DFT results

[HSE12] CdSbTe₂Cl (C2/m): effective mass of electrons = 0.22 m_e
[DFT-r2SCAN] ordered Zn₀.₅Cd₀.₅GePAs (C2), [010]–[100] shear strain: +1.5%: effective mass of electrons = 0.07 m_e
[DFT-HSE06] SiO₂ (P1), uniaxially strained by +2% along [100]: effective mass of electrons = 0.58 m_e; vs experiment: SiO2 (amorphous): electron mass 0.5 m_e (film, tunnelling effective mass, thermally grown thin oxide, Fowler-Nordheim tunnelling)
[DFT (LDA)] cadmium manganese sulfide (CdMnS₂) (Cm): effective mass of electrons = 0.21 m_e
[TM] LiSbO₂ (P2₁/m) (remark: doubtful): effective mass of electrons = 0.96 m_e
[mBEEF] Sr₂ZnPAs (Cmc2₁): effective mass of electrons = 0.22 m_e
[LAK] RaBi2O6 (P-31m), on the lattice of RaSb2O6: effective mass of electrons = 0.40 m_e
[DFT-r2SCAN] lanthanum platinum oxide (La₄PtO₈) (Cmmm), at 1.5 GPa: effective mass of electrons = 0.59 m_e
[DFT-r2SCAN] Cu₂CdGeS₂Te₂ (Fmm2) (remark: doubtful: the gap is so narrow that the bands may be inverted): effective mass of electrons = 0.08 m_e
[DFT-PBEsol] Cd₃Pb₂Se₄Te (R3m) (remark: doubtful: the gap is so narrow that the bands may be inverted): effective mass of electrons = 0.18 m_e
[r2SCAN+D3(BJ)] CO2 (R-3c): effective mass of electrons = 0.70 m_e
[optB86b-vdW] C₁₂H₁₂CrO₆ (R3), at 1.5 GPa (remark: doubtful: the result may have an error that comes from the set-up or the analysis): effective mass of electrons = 4.29 m_e